Calculated properties

aqueous cleavage of the Hf-O bond of Hf(OH)3-OAl(OH)2(H2O) (a cluster model of doped or mixed HfO2) by F⁻, 1 M etchant, 3 more waters treated explicitly, bond from the metal to the incoming group forms first by ωB97M-V/SMD//B3LYP-D4 (remark: this method missed its lab check; includes the metal's uptake of water; the metal may hold too few waters; forms with a further bridge, which can be much lower, were left out) → Gibbs energy of the second transition state relative to the separated reactants (Hf-O breaks, 25 °C) -50.8 kJ/mol
hydrolysis of SiH(GeH3)2–OH (a cluster mimicking SiGe) at the Si–O bond promoted by H3PO4(aq), 3 extra explicit H2O, [etchant] = 1 M, associative pathway by ωB97M-V/C-PCM//B3LYP-D4 (remark: this method missed its lab check; in ωB97M-V/SMD it lies below a neighboring minimum, so is no barrier from that side) → Gibbs energy of the second transition state relative to the separated reactants (Si-O breaks and H transfer, 25 °C) 61.3 kJ/mol
aqueous Si-N scission with H3PO4 as the etching species (Si(OH)3-N(CH3)SiH3 cluster for SiCN), 3 extra explicit H2O, [etchant] = 1 M, associative pathway by PBE0-D3(BJ)/SMD//B3LYP-D4 (remark: this method missed its lab check; a structure keeps a stray imaginary mode) → Gibbs energy of the second transition state relative to the separated reactants (Si-N breaks, 25 °C) 11.3 kJ/mol
aqueous Si-O scission with HF as the etching species (SiF3-OSiH3 cluster for SiO2), no added explicit waters, c(etchant) = 1 mol dm⁻³, via an associative pathway by LC-ωPBE-D3(BJ)/SMD//B3LYP-D4 (remark: this method missed its lab check; no saddle was found, so a constrained structure stands in for it; in ωB97M-V/SMD it lies below a neighboring minimum, so is no barrier from that side) → Gibbs energy of the second transition state relative to the separated reactants (Si-O breaks, 25 °C) 22.6 kJ/mol
SiGe oxide etching by OH⁻(aq) (cluster Ge(OH)3-OSiH3, Ge-O bond broken), 4 extra explicit H2O, [etchant] = 1 M, associative pathway by ωB97M-V/C-PCM//B3LYP-D4 (remark: this method missed its lab check; in ωB97M-V/SMD it lies below a neighboring minimum, so is no barrier from that side) → Gibbs energy of the second transition state relative to the separated reactants (H transfer, 25 °C) -0.8 kJ/mol
SiH2(GeH3)-GeH3 + NH4⁺/F⁻ (aqueous Si–Ge cleavage, SiGe cluster model), associative mechanism, 3 additional explicit waters, preformed etchant complex at 1 mol/L by r²SCAN-D4/SMD//B3LYP-D4 (remark: this method missed its lab check; no saddle was found, so a constrained structure stands in for it; in ωB97M-V/SMD it lies below a neighboring minimum, so is no barrier from that side) → Gibbs energy of the second transition state relative to the separated reactants (Si-Ge breaks, 25 °C) 76.7 kJ/mol
Si(SiH3)3-Br + HF2⁻ (Si-Br cleavage in water, cluster model of halogen-etched Si), 4 extra explicit H2O, [etchant] = 1 M, associative pathway by ωB97M-V/C-PCM//B3LYP-D4 (remark: this method missed its lab check; no saddle was found, so a constrained structure stands in for it) → Gibbs energy of the second transition state relative to the separated reactants (Si-Br breaks, 25 °C) -15.6 kJ/mol
aqueous-phase Si-N cleavage by HF + HCl in Si(NH2)(OH)2-NHSiH3 (SiN cluster model), associative mechanism, 3 additional explicit waters, preformed etchant complex at 1 mol/L by PBE0-D3(BJ)/SMD//B3LYP-D4 (remark: this method missed its lab check; in ωB97M-V/SMD it lies below a neighboring minimum, so is no barrier from that side) → Gibbs energy of the second transition state relative to the separated reactants (H transfer, 25 °C) -50.9 kJ/mol
aqueous cleavage of the Si-O bond of Si(OH)3-OCH3 (a cluster model of deposited SiO2) by water (helped by H3PO4), 3 extra explicit H2O, [etchant] = 1 M, associative pathway by r²SCAN-D4/SMD//B3LYP-D4 (remark: this method missed its lab check; in ωB97M-V/SMD it lies below a neighboring minimum, so is no barrier from that side) → Gibbs energy of the second transition state relative to the separated reactants (Si-O breaks and H transfer, 25 °C) 54.6 kJ/mol
the aqueous cleavage of the Si-Si bond of SiH2(NH2)-SiH3 (a cluster model of silicon-rich nitride) by HF, 3 further explicit waters, etchant at 1 mol/L, associative path by ωB97M-V/SMD//B3LYP-D4 (remark: this method missed its lab check; in ωB97M-V/SMD it lies below a neighboring minimum, so is no barrier from that side; a structure keeps a stray imaginary mode) → Gibbs energy of the second transition state relative to the separated reactants (Si-O forms, 25 °C) -0.2 kJ/mol